Calculated properties

## AlH3(N(CH3)3) on the Cl-covered Ir(111) surface (6.8 Cl nm⁻²), in-plane cell area 1.03 nm²
optB88-vdW//rev-vdW-DF2 results
remark: the same calculation in rev-vdW-DF2 missed its lab check on clean surfaces; an adsorbed state may be short-lived; it may split as it lands
ΔE_ads (negative for stable adsorption): -4.74 eV

## TiCl4 adsorbed on Al-terminated γ-TiAl(110) precovered with 3.7 CH3CH(CH2)CH3 per nm², 1.37 nm² cell
optB88-vdW//rev-vdW-DF2 results
remark: the same calculation in rev-vdW-DF2 missed its lab check on clean surfaces; the layer rearranges into a higher form than its reference, and a lower one may exist; may include a further rebuilding of the surface
ΔE_ads (negative for stable adsorption): -0.88 eV
ΔE_ads relative to the clean surface (positive = weaker adsorption): 1.62 eV